TmCo2Si2 [I4/mmm] by r2SCAN => density 8.11 g/cm³, energy above competing phases -93 meV/atom, states at Fermi level 0.40 per eV per atom